second transition state in the aqueous cleavage of the Ge-O bond of Ge(OH)F2-OGe(OH)3 (a cluster model of GeO2) by acid hydrolysis with H3O⁺, 3 further explicit waters, etchant at 1 mol/L, associative path; at this point: Ge-O forms by B3LYP-D4/C-PCM → Ge–O(leaving group) distance 1.802 Å, unsigned wavenumber of the imaginary mode 61 1/cm, internuclear distance of the nascent Ge–O bond 2.527 Å, angle between the incoming and leaving groups at the reaction center 77 degrees
AlN(10-10), with one NH2 on each top Al and one H on each top N, Cl atom (in AlCl2; bonded to Al; accepting 3 H bonds from N; one of 2 alike) of the adsorbed product of the step N-H* + AlCl3 → N-AlCl2* + HCl, coverage 1.08 per nm² by r2SCAN ΔSCF on r2SCAN+rVV10 geometries (remark: its lab check passed, but had no case like this; the product may have lower forms) → Cl 2p3/2 core-level binding energy (CLBE, from the surface's pre-adsorption vacuum level, aligned to one measured peak) 203.53 eV
diamond cubic Si (Fd-3m), Ga on Si's site next to interstitial Fe, charge +1, spin 2, about Cs symmetry, nucleus: Si with 4 Si at 2.36 to 2.42 Å and 1 Fe at 2.72 Å, 2.72 Å from the atom with the most spin by r2SCAN on HSE06 geometries → net unpaired spin inside the atomic Voronoi polyhedron 0.034 electrons
rock-salt HfN, r2SCAN-optimized geometry by HSE06 + Boltzmann transport with a constant mean free path (remark: not checked against measurements) → Δρ⊥/ρ0 (orbital, averaged over three axes, Bλ = 100 T·nm) 0.48 %, Δρ⊥/ρ0 (orbital, averaged over three axes, Bλ = 1000 T·nm) 8.1 %, three-axis-averaged longitudinal orbital magnetoresistance at Bλ = 100 T·nm 0.28 %, three-axis-averaged longitudinal orbital magnetoresistance at Bλ = 1000 T·nm 2.7 %
unmodified HfO2(001) in the monoclinic phase, ordered monolayer of the thiol C8H18S (R-SH → RS* + H*, R = octyl, H* on a surface anion) by optB88-vdW on rev-vdW-DF2 geometries (remark: this kind of calculation missed its lab check; at one density or more, includes a rearrangement of the surface) → surface density that minimises the energy per molecule, of the two values 2.53 and 3.79 2.53 molecules/nm²
an O vacancy holding two H in amorphous InGaZnO4 (cooled at 3 K/ps), mean over sites by DD-PBE0 (remark: a learned potential made the glass; not checked against measurements) → (2+/0) transition level below the conduction band -0.11 eV, Ec − E(+2/0), both charge states taken after any downhill hop -0.05 eV
wurtzite-type CoO(0001) surface with a bridging OH coverage of 5.7 nm⁻² (model of the native oxide of Co), pyridine adsorbed, cell footprint 1.40 nm², gas pressure set to 10 Pa by transition-state theory on rev-vdW-DF2//r2SCAN+rVV10 (remark: not checked against measurements; includes a rearrangement of the surface; this method nearly closes the oxide's gap) → log10(equilibrium coverage) of the molecularly adsorbed species at 250 °C, as a fraction of sites and with reactions neglected -3.2
alpha-quartz SiO2, tin-hydrogen pair (Sn_Si–H_i), charge 0, spin 1/2, about C1 symmetry, nucleus: Sn with 3 O at 1.94 to 2.01 Å, part of the defect and with the most spin by HSE06 (remark: the isotropic part lacks core polarization) → A(¹¹⁹Sn) principal value (smallest in magnitude) -14358 MHz, ¹¹⁹Sn HFC tensor principal value (second largest in magnitude) -14365 MHz, largest-magnitude ¹¹⁹Sn A-tensor principal component -15183 MHz
amorphous Ga-Zn oxide (Ga:Zn = 1:2), O atom (bonded to 1 Ga and 2 Zn; 3.64 Å from the defect) at interstitial H (charge +1; as a hydroxyl; nearest metals Ga at 2.4 Å, Zn at 2.5 Å, Zn at 2.6 Å, Ga at 2.8 Å and Zn at 3.1 Å) by LAK on r2SCAN geometries (remark: such values missed their lab check; a learned potential made the glass) → oxygen-17 quadrupolar coupling C_Q 4.19 MHz
gas-phase reaction SiCl3N(C(CH3)(NCH3))(CH3) → CH3NC(CH3)NCH2 + SiHCl3 by transition-state theory on CCSD(T)//PBE0-D3(BJ) with Lindemann falloff (remark: the same calculation in ωB97M-V missed its lab check on main-group rates) → log10(k/s⁻¹) at 300 °C and 100 Pa N2 -11.0
amorphous In-Ga-Zn-O (In:Ga:Zn = 2:2:1), In atom (bonded to 5 O; to 4 O without the defect; 3.98 Å from the defect) at interstitial H (charge -1; as H on metal; nearest metals In at 1.8 Å, In at 2.1 Å, Ga at 3.3 Å, Zn at 3.4 Å and In at 3.6 Å) by HSE06 on r2SCAN geometries (remark: such values missed their lab check, which had only other elements; a learned potential made the glass; usually not the lowest form at this charge; the sign means little, as η is near 1) → ¹¹⁵In quadrupole coupling C_Q (eQV_zz/h) -358 MHz
gaseous Ru(CO)(PH3), name: carbonyl(phosphine)ruthenium by ωB97M-V//ωB97X-D3(BJ) (remark: a ground state's spin is unsure) → S–T gap E_singlet − E_triplet (without ZPVE) 0.10 eV
clean (110)-oriented NiAl surface, tetrakis(dimethylamido)hafnium adsorbed, surface cell area 0.92 nm² by transition-state theory on r2SCAN+rVV10 (remark: not checked against measurements; crowded by its periodic images) → Arrhenius activation energy of molecular desorption at 250 °C 2.30 eV, log10 of the desorption prefactor of the molecularly adsorbed species in s⁻¹ at 250 °C 23.5, log10 of the molecular desorption rate constant in s⁻¹ at 150 °C -3.9, log10 of the molecular desorption rate constant in s⁻¹ at 250 °C 1.3, log10 of the molecular desorption rate constant in s⁻¹ at 350 °C 4.9, log10 of the molecular desorption rate constant in s⁻¹ at 450 °C 7.4
gaseous tBu-amd⁻, singlet, anion of: the neutral radical of the N,N'-di-tert-butylacetamidinato ligand by ωB97X-D3(BJ) → minimum Hirshfeld charge on a single CH3 group -0.06 e, max. signed Hirshfeld charge on one CH3 group -0.05 e, minimum q_Hirshfeld over C atoms not bonded to H -0.04 e, maximum partial charge (Hirshfeld) on one C with no bonded H neighbors 0.04 e, least positive nitrogen partial atomic charge (Hirshfeld) -0.32 e, maximum Hirshfeld partial charge among the N atoms -0.29 e
gaseous TaO(OMe)2, name: dimethoxooxotantalum by ωB97M-V without VV10//ωB97X-D3(BJ) → dipole moment μ 2.87 D
nitrogen substituting for oxygen in amorphous indium gallium zinc oxide (In:Ga:Zn = 1:4:1), O site, originally CN = 3 with r(O–Ga) = 1.81, 1.87 Å and r(O–Zn) = 1.94 Å, EC − EF = 0, w.r.t. ½N2 and ½O2 by HSE06 (remark: a learned potential made the glass; not checked against measurements, and a related check on crystals missed; one site in one model) → E_form, charge state +1 5.92 eV, E_form, charge state -1 3.64 eV
Ru adatom on the Al-terminated (100) surface of CsCl-type RuAl, bulk-terminated, minimum-surface-energy termination by RPBE + transition-state theory with r2SCAN vibrations (remark: the same calculation in r2SCAN missed its lab check on pure metals' adatoms; uses lower magnetic states in which it wasn't relaxed) → decimal logarithm of the defect diffusivity in cm²/s at 300 °C -15.3, log10 of the surface mass-transport diffusivity δD (cm³/s) at 100 °C, stoichiometric crystal -47.2, log10 of the surface mass-transport diffusivity δD (cm³/s) at 300 °C, stoichiometric crystal -34.1, log10 of the surface mass-transport diffusivity δD (cm³/s) at 400 °C, stoichiometric crystal -30.5
gas-phase dissociative ionization e⁻ + GaH3(NMe3) → GaH2(NMe3) + H⁺ + 2 e⁻ by CCSD(T)//ωB97X-D3(BJ) (remark: not checked against measurements) → 0 K thermochemical limit for the reaction 17.19 eV
a-InZnO (In:Zn = 1:3), Zn atom (neighbours O at 1.94, 1.98 and 2.01 Å; H at 1.64 Å; nearest metal Zn at 2.90 Å; 1.64 Å from the defect) at an O vacancy holding one H (charge +1; as H on metal; the missing O was bonded to 2 In and 1 Zn; nearest metals Zn at 1.8 Å, In at 2.1 Å, Zn at 2.7 Å, In at 2.7 Å and Zn at 2.9 Å) by r2SCAN (remark: not checked against measurements; a learned potential made the glass; includes a lasting rearrangement of the glass; without the cell's charged background, about 0.2 eV higher per unit of positive charge; with the core hole its sign may differ) → initial-state contribution to the Zn 1s binding energy shift from the average over Zn atoms in the defect-free film 0.52 eV, defect-induced initial-state shift in the Zn 1s binding energy of the same atom 0.95 eV
isolated Ne⁰–Pt⁰ atom pair, state: lowest found, energy reference: free atoms by scalar-relativistic ωB97M-V (remark: not checked against measurements; lacks spin-orbit coupling, which matters here) → interatomic potential energy U(r) at r = 0.9 Å 138.7 eV, interatomic potential energy U(r) at r = 1 Å 86.70 eV, interatomic potential energy U(r) at r = 1.1 Å 53.82 eV, interatomic potential energy U(r) at r = 1.2 Å 33.12 eV, interatomic potential energy U(r) at r = 1.3 Å 20.26 eV, interatomic potential energy U(r) at r = 1.4 Å 12.39 eV
a parallel bilayer of PtSe2 on ZrS2 in AbC AbC stacking, sites lettered from the bottom, anions in capitals, strained to a common lattice by HSE06 on r2SCAN+rVV10 geometries (remark: not checked against measurements) → VBM at Γ relative to the vacuum level above -6.091 eV, layer 1 contribution to the VBM (layers counted from the bottom) 0.00 %, layer 2 contribution to the VBM (layers counted from the bottom) 100 %, E_CBM(M) − E_vac (top side) -5.135 eV, wavefunction weight on layer 1 from the bottom at the conduction band edge Ec 99 %, wavefunction weight on layer 2 from the bottom at the conduction band edge Ec 1 %
reaction AlH(CH3)2* → AlH(CH3)* + CH3* on Al-terminated θ-CuAl2(001) precovered with 15.7 Al per nm², supercell area of 1.46 nm² by rev-vdW-DF2 (remark: this method puts whole depositions too far uphill) → ΔE of reaction with adsorbates at infinite separation -0.15 eV
adsorbed Au monomer on clean NiSi(010) (Miller indices referred to the Pnma cell with shortest edge b) by RPBE (remark: the same calculation in r2SCAN+rVV10 missed its lab check on metal adatoms; the thin slab distorts; the surface is metastable, as it has a lower form) → adatom adsorption energy, E_ads = E(slab+atom) − E(slab) − E(atom) -2.997 eV
barium-doped HfO2, antipolar orthorhombic phase (Pbca), 3.12% of cation sites doped, 1.56% of oxygen sites vacant as compensation, cell and ions relaxed to zero stress, single Hf31BaO63 SQS cell by r2SCAN+rVV10 → effective coordination of Ba atoms 7.3, average first-shell bond length of Ba 2.612 Å, effective coordination of Hf atoms 6.7, average first-shell bond length of Hf 2.130 Å, effective coordination of O atoms 3.3, average first-shell bond length of O 2.129 Å